Within r²SCAN, an O atom (bonded to 3 In and 1 Zn; 3.14 Å from the defect) at interstitial H (charge -1; as a hydroxyl; nearest metals Ga at 2.4 Å, Ga at 2.5 Å, In at 2.6 Å, In at 2.9 Å and Ga at 3.3 Å) in amorphous In-Ga-Zn-O (In:Ga:Zn = 3:2:1) (remark: such values missed their lab check; a learned potential made the glass; metals trap two of the electrons, and in HSE06 such forms are almost never as stable as charge +1) is found to have a ¹⁷O quadrupole coupling constant (C_Q) of -2.19 MHz and an asymmetry parameter of the nuclear quadrupole interaction of 0.56. Within r²SCAN, Cr migration by the vacancy mechanism in TaN in P-62m (on Ta's site, paired with a vacancy of Ta) is found to have a Bader charge of Cr in the lowest-energy configuration of 1.07 e, a magnetic moment of Cr in the lowest-energy state of 2.00 μ_B, a ΔV_rel (ground state) of -6.2 Å^3 and a minimum Cr-N distance in the ground state of 1.94 Å. Within RPBE//rev-vdW-DF2, the reaction HfCpCl3(g) + SiH4(g) → HfSi(s) + CpH(g) + 3 HCl(g) (remark: this method missed its lab check, putting depositions too far uphill) is found to have an electronic contribution to the reaction energy of 3.67 eV, a Δ_rG at 200 °C, p_i = 1 bar for every gas of 2.48 eV, a Δ_rG at 300 °C, p_i = 1 bar for every gas of 2.23 eV and a Δ_rG at 400 °C, p_i = 1 bar for every gas of 1.98 eV. Within GGA-PBEsol, an Ag adatom on Mg(0001) (remark: the same calculation in r2SCAN+rVV10 missed its lab check on barriers) is found to have an activation energy for adatom hopping along the easiest direction of 0.015 eV. Within DD-PBE0 on HSE06 geometries, the La–Ti complex (La_Zr–Ti_Zr) in monoclinic zirconia (charge -2, spin 1/2, about C1 symmetry, nucleus: Zr with 7 O at 2.06 to 2.23 Å, 3.27 Å from the atom with the most spin) (remark: hardly checked against measurements for such a metal; the isotropic part lacks core polarization) is found to have an anisotropic component (A∥ − A_iso)/2 of the ⁹¹Zr hyperfine tensor of -0.33 MHz. the gas-phase reaction between MoBr4 and SiH2 yielding the insertion product Mo(SiH2Br)Br3 was studied in CCSD(T)//ωB97X-D3(BJ) (remark: the same calculation in ωB97M-V missed its lab check on transition metals' reaction enthalpies), where its Δ_rH(298 K) equals -229.0 kJ/mol. Within r²SCAN, an O atom (bonded to 4 Zn; 3.17 Å from the defect) at an O vacancy (charge +2; the missing O was bonded to 1 Ga and 2 Zn; nearest metals Ga at 1.8 Å, Zn at 2.1 Å, Zn at 2.5 Å, Zn at 3.2 Å and Zn at 3.6 Å) in amorphous Ga-Zn oxide (Ga:Zn = 1:5) (remark: not checked against measurements; a learned potential made the glass; without the cell's charged background, about 0.2 eV higher per unit of positive charge; with the core hole its sign may differ) is found to have an O 1s binding energy shift without final-state effects, relative to the O average in the defect-free film of 0.10 eV and an O 1s BE shift (initial state only, same atom, defective minus pristine) of 0.24 eV. An O atom (bonded to 1 In, 1 Ga and 1 Zn; 3.87 Å from the defect) at interstitial H (charge -1; as H on metal; nearest metals In at 1.8 Å, In at 1.9 Å, In at 3.1 Å, In at 3.3 Å and Ga at 3.4 Å) in amorphous In-Ga-Zn-O (In:Ga:Zn = 3:1:1) was studied in HSE06 on r²SCAN geometries (remark: such values missed their lab check; a learned potential made the glass; usually not the lowest form at this charge), where its ¹⁷O quadrupole coupling constant (C_Q) equals 4.63 MHz. A freestanding 1.75-nm-thick (100)-oriented thin film of cobalt monosilicide in No. 198 (32 atomic planes, top and bottom Co/Si-terminated and truncated 0.87 Å above the next Co/Si plane, ordered F adatoms on the top face at a coverage of 5.2 nm⁻², 300 K, in-plane transport along the less conducting <100> axis) was studied in PBEsol + non-self-consistent spin-orbit coupling on rescaled r²SCAN geometries (remark: not checked against measurements; functionals differ widely on its moments), where its ballistic electrical conductance per unit width with a rigid -0.2 eV shift of the Fermi level equals 4.96 G₀/nm, its ballistic electrical conductance per unit width with a rigid -0.1 eV shift of the Fermi level equals 4.08 G₀/nm, its ballistic electrical conductance per unit width with a rigid +0.1 eV shift of the Fermi level equals 3.92 G₀/nm and its ballistic electrical conductance per unit width with a rigid +0.2 eV shift of the Fermi level equals 3.57 G₀/nm. Within r²SCAN, copper in No. 225 (under [211] uniaxial tensile stress) (remark: not checked against measurements; in r2SCAN an instability sets in before the peak) is found to have an engineering strain corresponding to the ideal tensile strength of 20 %. An O atom (bonded to 4 In at 2.08 to 2.27 Å) in a-InZnO (In:Zn = 5:1) (defect-free quenched configuration #4) was studied in r²SCAN (remark: such values missed their lab check; a learned potential made the glass), where its ¹⁷O quadrupole coupling constant (C_Q) equals -1.98 MHz and its asymmetry parameter of the nuclear quadrupole interaction equals 0.65. Within ωB97M-V//r²SCAN+rVV10, the reaction PbH2* → Pb vacancy + PbH2(g) at a top Pb atom (originally bonded to 7 F) on β-PbF2 (111) surface (in-plane supercell area: 1.35 nm2) (remark: not checked against measurements; a state may be metastable; may include a rearrangement of the surface; the vacancy's form may be peculiar to r2SCAN+rVV10) is found to have an E_des of the etch product of 1.62 eV. SiH3Cl(ads) → SiH3(ads) + Cl(ads) on MoSi2(112) (tetragonal, Si termination, F precoverage 16.9 nm⁻²) (periodic surface cell of 1.24 square nanometres) was studied in harmonic transition-state theory on optB88-vdW//rev-vdW-DF2 (remark: the same calculation in rev-vdW-DF2 missed its lab check on clean surfaces' barriers; the surface itself rearranges; the layer rearranges into a higher form than its reference, and a lower one may exist; the layer has a lower arrangement that the search missed; may include a further rebuilding of the surface), where its log10 of the reverse rate constant in s⁻¹ at 300 °C, per site at unit coverages equals -1.4. Substitutional Nb on the Si site at the C core of the basal 30° Shockley partial dislocation in silicon carbide in No. 186 (4H polytype, Burgers vector 1/3⟨1-100⟩, line along ⟨11-20⟩, glide plane (0001), core structure: glide set, with its core atoms paired along the line, one defect per 12.3 Å of line) was studied in HSE06 on r²SCAN geometries (remark: the same calculation in r2SCAN missed its lab check in Si; the core shifts or is rebuilt, so it depends on the defects' spacing), where its binding energy to the dislocation (positive = attractive) at a Fermi level 0.46 eV above the VBM equals 0.79 eV and its binding energy to the dislocation (positive = attractive) at a Fermi level 2.39 eV above the VBM equals 2.29 eV. Within RPBE at r²SCAN's lattice, Al on Si's site next to interstitial H in ZrSiO4 in I41/amd (charge 0, C1 symmetry) is found to have a H-O bond distance at the defect site of 0.993 Å and a H···O distance from the defect H atom to the nearest acceptor it points toward of 1.9 Å. 2H-WSe2:Ti (P63/mmc, 12.5% W-site substitution, [Ti] = 2.0×10²¹ cm⁻³) (bulk layered host at its undoped r2SCAN+rVV10 lattice constants, regularly spaced neutral dopants, without spin-orbit effects) was studied in TASK on r²SCAN+rVV10 geometries (remark: not checked against measurements; its carriers are neither clearly free nor bound), where its shift of the lowest split CBM level upon doping equals 0.073 eV, its unfolded spectral weight of the lowest component of the split conduction band minimum equals 66 %, its ΔE_C on doping, 2nd-lowest sublevel of the split edge equals 0.266 eV and its spectral weight carried by the second-lowest level arising from the conduction-band-edge splitting equals 23 %. Vacancy-assisted Ca migration in rhodium silicide in No. 62 (replacing silicon, paired with a silicon vacancy, b the shortest and c the longest axis) was studied in RPBE on r²SCAN geometries (remark: the same calculation in r2SCAN missed its lab check; an upper bound), where its Q at fixed vacancy concentration equals 0.66 eV. Within rev-vdW-DF2, the reaction AlH2(iPr-amd)* → AlH(iPr-amd)* + H* on Al-terminated NiAl(100) (iPr-amd: N,N'-diisopropylacetamidinate) (remark: the barrier may be far too high, as the path may not begin at the reactant's lowest pose) is found to have a length of the breaking Al-H bond in the transition state of 2.00 Å, a magnitude of the imaginary frequency at the transition state in the rigid-slab approximation of 568 1/cm, a net QTAIM charge on the adsorbate in the transition state of -2.23 e and a ZPE correction to E_a,fwd of -0.07 eV. Within RPBE on rescaled PBEsol geometries, a freestanding 0.69-nm-thick (100)-oriented thin film of nickel in No. 225 (thickness of 4 atomic planes) is found to have a Fermi-level DOS per atom of 2.00 states/(eV atom). The C–H complex (C_N–H_i) in β-silicon nitride (N site, CN = 3 (Si), d_avg = 1.74 Å, M = 1 μB (q = -1), 0 μB (q = -2), metastable at q = -2) was studied in HSE06 + one-dimensional multiphonon theory (remark: one charge is never the lowest (negative U); the pair isn't bound at some charges; such values missed their lab check badly, and real capture can be far faster), where its direct NMP electron capture cross section, 300 K, charge state -1 equals 1.6e-21 cm², its direct NMP electron capture cross section, 150 K, charge state -1 equals 5.5e-24 cm², its direct NMP electron capture cross section, 450 K, charge state -1 equals 3.1e-20 cm², its C_n (300 K, direct multiphonon capture, defect charge q = -1 before capture) equals 2.3e-14 cm³/s and its thermal activation energy of σ_n near 300 K, electron capture at q = -1 equals 0.21 eV. the SiF3-Si(SiH3)(GeH3)2 + HF reaction in water (Si-Si cleavage, SiGe cluster model) (microsolvated by 3 extra waters, 1 mol/L etchant, associative route) was studied in B3LYP-D4/C-PCM (remark: this method missed its lab check; B3LYP-D4 and ωB97M-V disagree, so the saddle may be misplaced; a lower path may exist), where its G(top) − G(bottom) at 25 °C for the two points that set the ωB97M-V barrier equals 119.5 kJ/mol. The etch step (*Ge)(*Si)(*SiH)GeH + H(g) → (*Si)(*SiH)GeH2 + *Ge• (H• breaking the Ge-Ge back bond) on (100) surface of Si0.5Ge0.5 in the 2×1 reconstruction with one H at each end of every dimer (at a site with one Ge that starts bonded to H at 1.54, Si at 2.40, Si at 2.46 and Ge at 2.44 Å, whose 2.44 Å bond breaks, 1.22 nm² cell) was studied in HSE06-D3(BJ)//r²SCAN+rVV10 (remark: not checked against measurements; one random arrangement of the alloy), where its E(product) − E(separated reactants) equals -0.88 eV. Within r²SCAN+rVV10, the band of the Si-O stretch of OH bonded to Si (mixed with the motion of the slab's own bonds; bend of OH bonded to Ge; 6 modes per cell) at the reacting site before the step Ge-O-H* + HfCl4 → Ge-O-HfCl3* + HCl (earlier: GeCl4 binds at O-H and loses Cl as HCl, then H2O replaces the grafted group's Cl with OH, releasing HCl (three times)) on OH-terminated α-cristobalite SiO2(101) with 4.9 single Si-OH groups per nm² (slab model with a cell area of 1.6 nm²) (remark: not checked against measurements) is found to have an I_IR per cell (E ⊥ surface) of 480 km/mol. CHCHCCH(O)CH2CH2CC* + O* → CHCHCCH(O)CH2CHCC* + OH* on Rh(100) was studied in r²SCAN+rVV10//rev-vdW-DF2 (remark: the same calculation in rev-vdW-DF2 missed its lab check), where its activation energy E_a (reference: reactants adsorbed separately) equals 1.31 eV.